amorphous HfO2 surface with 6.7 OH per square nanometre, recoil ejection of Hf(OH) from the surface, 1.19 nm² cell, 0 K, one simulation of a 14.71 eV kick along the outward normal to the whole Hf(OH) unit, which is anchored by 6 Hf-O bonds and whose Hf sits 2.22 Å below the top atom; r2SCAN molecular dynamics (remark: may be off, as the trajectory didn't conserve energy well; a learned potential made the glass); ΔE_pot(t = 146.52 fs): 8.74 eV; ΔE_pot(t = 181.93 fs): 9.30 eV; ΔE_pot(t = 214.24 fs): 9.74 eV; ΔE_pot(t = 248.78 fs): 10.48 eV
clean Cu(111), one impact of a neutral 50 eV Ar atom, arriving at 90° to the surface plane, directed at a point 0.1 Å from the highest copper atom, line of approach 0.10 Å from top Cu and 1.36 Å from Cu 2.1 Å down from the top, target at 0 K, depths beneath the host's outermost atom, negative toward the vacuum; r2SCAN molecular dynamics (remark: one trajectory, not a mean); ΔE_pot(t = 501.3 fs): 11.59 eV
clean Mo(110), one impact of a neutral 25 eV Xe atom, target at 0 K, bombarded at normal incidence, line of incidence 0.87 Å from Mo in the surface plane and 0.84 Å from Mo 2.1 Å beneath it, depth zero at the highest host atom, negative on the vacuum side; r2SCAN molecular dynamics (remark: one trajectory, not a mean); ΔE_pot(t = 1.3 fs): -0.05 eV; ΔE_pot(t = 11.6 fs): -0.07 eV; ΔE_pot(t = 22.3 fs): -0.03 eV; ΔE_pot(t = 33 fs): 0.43 eV; ΔE_pot(t = 44 fs): 4.11 eV; ΔE_pot(t = 54.6 fs): 10.35 eV
clean W(110), one impact of a neutral 50 eV Ar atom, normally incident on a substrate at 0 K, aimed 0.1 Å off the center of the widest hollow among the outermost atoms, along a line 1.57 and 1.73 Å from two top-layer tungsten atoms, depths from the outermost substrate atom, negative on the vacuum side; r2SCAN molecular dynamics (remark: one trajectory, not a mean); ΔE_pot(t = 28.1 fs): 25.55 eV; ΔE_pot(t = 34.8 fs): 24.24 eV; ΔE_pot(t = 39.3 fs): 32.60 eV; ΔE_pot(t = 61 fs): 18.50 eV; ΔE_pot(t = 93 fs): 22.39 eV; ΔE_pot(t = 112.5 fs): 25.35 eV
clean β-Si3N4 (0001) surface after reconstruction, one impact of a neutral 5 eV O atom, perpendicular impact on a slab at 0 K, lateral offsets of 1.78 Å from N lying 0.8 Å below the uppermost host atom and 0.46 Å from Si lying 1.9 Å below it, depth negative above that atom; r2SCAN molecular dynamics (remark: the total energy wasn't well conserved; one trajectory, not a mean); ΔE_pot(t = 1.1 fs): -0.18 eV; ΔE_pot(t = 9.1 fs): -0.39 eV; ΔE_pot(t = 16.8 fs): -0.40 eV; ΔE_pot(t = 24.8 fs): -0.35 eV; ΔE_pot(t = 31.3 fs): 3.49 eV; ΔE_pot(t = 40.2 fs): 1.29 eV
fluorinated bixbyite-phase In2O3 (111) surface with 3.4 bridging F per nm², recoil ejection of F from the surface, PKA: outermost F, 2 F-In bonds to the surface, recoil energy 9.617 eV at polar angle 50° from the outward normal, random unblocked azimuth, 1.78 nm² cell, 0 K, single MD trajectory; r2SCAN molecular dynamics; ΔE_pot(t = 8.27 fs): 0.54 eV; ΔE_pot(t = 16.97 fs): 1.67 eV; ΔE_pot(t = 28.74 fs): 3.17 eV; ΔE_pot(t = 41.97 fs): 4.04 eV; ΔE_pot(t = 58.73 fs): 4.39 eV
H-passivated Si(100)-2×1 (one H on every dimer atom) after H-to-I exchange at an areal density of 0.8 nm⁻², recoil ejection of SiI from the surface, 33.0 eV center-of-mass recoil of SiI along the outward normal, with its Si atom 2.29 Å below the highest atom and 3 Si-Si bonds to the substrate, cell area 1.18 nm², T = 0 K, one trajectory; r2SCAN molecular dynamics; ΔE_pot(t = 8.33 fs): 0.94 eV; ΔE_pot(t = 16.8 fs): 2.70 eV; ΔE_pot(t = 25.36 fs): 4.28 eV; ΔE_pot(t = 34.02 fs): 5.43 eV; ΔE_pot(t = 42.8 fs): 6.30 eV; ΔE_pot(t = 51.72 fs): 7.03 eV
Cl-terminated Si0.5Ge0.5(100)-(2×1) (one Cl per dimer atom), one impact of a neutral 50 eV Ar atom, normal incidence, aimed 0.1 Å from the highest Si atom, on a line passing 0.64 Å from an Cl 1.9 Å above the top and 0.10 Å from an Si at the top, slab at 0 K, depths below the host's highest atom, negative above it; r2SCAN molecular dynamics (remark: one trajectory, not a mean); ΔE_pot(t = 0.8 fs): -0.01 eV; ΔE_pot(t = 5 fs): 0.07 eV; ΔE_pot(t = 9.2 fs): 1.01 eV; ΔE_pot(t = 13.5 fs): 6.82 eV; ΔE_pot(t = 18.5 fs): 20.65 eV; ΔE_pot(t = 26 fs): 7.42 eV
monolayer of MoS2, then modified (S replaced by F: 1.4 per nm²), recoil ejection of Mo from the surface, kick along the outward normal to the Mo atom, which has 5 Mo-S and 1 Mo-F bonds to the surface and lies 1.58 Å below the highest atom, 1.40 nm² cell at 0 K, one trajectory after a recoil of 17.59 eV; r2SCAN molecular dynamics; ΔE_pot(t = 95.71 fs): 10.49 eV; ΔE_pot(t = 115.32 fs): 12.62 eV; ΔE_pot(t = 144.74 fs): 13.42 eV; ΔE_pot(t = 180.7 fs): 14.09 eV; ΔE_pot(t = 226.47 fs): 12.19 eV
single-silanol α-cristobalite SiO2(101) (4.9 nm⁻²) dosed with 2.5 nm⁻² HCl, one impact of a neutral 25 eV Ar atom, incident along the normal, aimed at a point 0.1 Å from the highest Si atom, on a line that passes 1.16 Å from H 0.5 Å above the top and 0.81 Å from O 0.1 Å below the top, slab at 0 K, depths below the host's highest atom, negative above it; r2SCAN molecular dynamics (remark: the total energy wasn't well conserved; one trajectory, not a mean); ΔE_pot(t = 34.6 fs): 4.07 eV; ΔE_pot(t = 44.6 fs): 8.38 eV; ΔE_pot(t = 97.8 fs): 13.65 eV; ΔE_pot(t = 158 fs): 9.96 eV; ΔE_pot(t = 242.2 fs): 7.89 eV; ΔE_pot(t = 305.1 fs): 5.21 eV
F/Al(100) at a coverage of 9.4 atoms/nm², recoil ejection of AlF from the surface, 1.27 nm² cell, 0 K, one simulation of a 10.63 eV kick along the outward normal to the whole AlF unit, which is anchored by 4 Al-F bonds and whose Al sits 2.09 Å below the top atom; r2SCAN molecular dynamics (remark: may be off, as the trajectory didn't conserve energy well); ΔE_pot(t = 93.62 fs): 6.60 eV; ΔE_pot(t = 117.09 fs): 7.43 eV; ΔE_pot(t = 146.97 fs): 6.81 eV; ΔE_pot(t = 177.29 fs): 7.62 eV; ΔE_pot(t = 209.41 fs): 7.95 eV; ΔE_pot(t = 268.2 fs): 7.62 eV
bare InP(110), recoil ejection of In from the surface, kick 25° from the outward normal at a random open azimuth to the In atom, which has 3 In-P bonds to the surface and lies 0.64 Å below the highest atom, 1.47 nm² cell at 0 K, one trajectory after a recoil of 6.631 eV; r2SCAN molecular dynamics; ΔE_pot(t = 18.98 fs): 0.70 eV; ΔE_pot(t = 37.04 fs): 1.78 eV; ΔE_pot(t = 57.46 fs): 2.52 eV; ΔE_pot(t = 79.76 fs): 3.02 eV; ΔE_pot(t = 103.83 fs): 3.39 eV; ΔE_pot(t = 133.05 fs): 3.96 eV
bare (110)-oriented In0.5Ga0.5As surface, recoil ejection of In from the surface, one run with a 6.46 eV kick on the In atom 0.71 Å under the highest atom, 3-fold In-As bonded to the surface, 25° from the outward normal at a random open azimuth, 1.46 nm² surface cell at 0 K; r2SCAN molecular dynamics; ΔE_pot(t = 19.12 fs): 0.62 eV; ΔE_pot(t = 37.14 fs): 1.66 eV; ΔE_pot(t = 57.15 fs): 2.20 eV; ΔE_pot(t = 82.14 fs): 2.55 eV; ΔE_pot(t = 104.88 fs): 2.96 eV; ΔE_pot(t = 129.34 fs): 3.41 eV
(100) surface of TiN, initially bare, where 8.4 N per nm² are each replaced by 2 O, recoil ejection of O from the surface, 11.51 eV primary knock-on atom O, 0.21 Å deeper than the outermost atom, 3 O–Ti bonds to the slab, directed along the normal toward vacuum, 0.71 nm² cell, 0 K, one simulation; r2SCAN molecular dynamics; ΔE_pot(t = 4.63 fs): 0.93 eV; ΔE_pot(t = 9.63 fs): 3.03 eV; ΔE_pot(t = 14.37 fs): 4.89 eV; ΔE_pot(t = 21.11 fs): 6.48 eV; ΔE_pot(t = 29.07 fs): 7.56 eV; ΔE_pot(t = 38.3 fs): 8.53 eV